formula; symmetry; method; result
MnCeNa₂Cl₈; P2/m, No. 10; r²SCAN+U+rVV10; "average Bader volume of Na 9.1 Å3; average Bader volume of Ce 17.8 Å3; average Bader volume of Mn 11.7 Å3; average Bader volume of Cl 32.6 Å3"
Y2ScAu3; P4/mmm; r²SCAN; "average Bader volume of Y 15.5 Å3; average Bader volume of Sc 11.2 Å3; average Bader volume of Au 29.5 Å3"
Ca₅Sb₂As₂; Cmce, No. 64; r²SCAN+rVV10; "average Bader volume of Ca 15.0 Å3; average Bader volume of Sb 43.0 Å3; average Bader volume of As 43.0 Å3"
Sn₂CaSrBr₈; P2/m, No. 10; r²SCAN+rVV10; "average Bader volume of Sr 19.6 Å3; average Bader volume of Ca 13.9 Å3; average Bader volume of Sn 23.6 Å3; average Bader volume of Br 41.1 Å3"
YRh2B2C; I4/mmm; r²SCAN; "average Bader volume of Y 14.0 Å3; average Bader volume of Rh 16.5 Å3; average Bader volume of B 5.5 Å3; average Bader volume of C 15.5 Å3"
CaAsF5; P21/c; r²SCAN; "average Bader volume of Ca 12.1 Å3; average Bader volume of As 13.6 Å3; average Bader volume of F 14.9 Å3"
VFe4Ir; C2/m; r²SCAN; "average Bader volume of V 10.4 Å3; average Bader volume of Fe 11.7 Å3; average Bader volume of Ir 18.5 Å3"
Tl₃FrBr₈; P-3m1, No. 164; r²SCAN+rVV10; "average Bader volume of Fr 47.7 Å3; average Bader volume of Tl 27.3 Å3; average Bader volume of Br 43.7 Å3"
SnPtCoSc; F-43m, No. 216; r²SCAN; "average Bader volume of Sc 10.1 Å3; average Bader volume of Co 14.7 Å3; average Bader volume of Pt 23.4 Å3; average Bader volume of Sn 18.3 Å3"
Co₈NbSc₃; R3m, No. 160; r²SCAN; "average Bader volume of Sc 10.4 Å3; average Bader volume of Nb 15.4 Å3; average Bader volume of Co 14.3 Å3"
Sr2LaNi4Ga2; C2/m; r²SCAN; "average Bader volume of Sr 20.0 Å3; average Bader volume of La 24.4 Å3; average Bader volume of Ni 19.7 Å3; average Bader volume of Ga 20.9 Å3"
SnCrNa₂Br₆; P1, No. 1; r²SCAN+U+rVV10; "average Bader volume of Na 9.6 Å3; average Bader volume of Cr 12.8 Å3; average Bader volume of Sn 23.6 Å3; average Bader volume of Br 38.8 Å3"
RuCa₂Na₃O₆; C2/m, No. 12; r²SCAN; "average Bader volume of Na 8.3 Å3; average Bader volume of Ca 11.4 Å3; average Bader volume of Ru 10.2 Å3; average Bader volume of O 15.4 Å3"
C7H6N6O6; P-1; r²SCAN+rVV10; "average Bader volume of C 8.1 Å3; average Bader volume of H 3.6 Å3; average Bader volume of O 15.2 Å3; average Bader volume of N 11.2 Å3"
schafarzikite-type zinc antimonite; -; r²SCAN; "average Bader volume of Zn 8.7 Å3; average Bader volume of Sb 22.6 Å3; average Bader volume of O 13.8 Å3"
HeAs2O3; Fd-3m; r²SCAN+rVV10; "average Bader volume of He 10.1 Å3; average Bader volume of As 17.4 Å3; average Bader volume of O 14.0 Å3"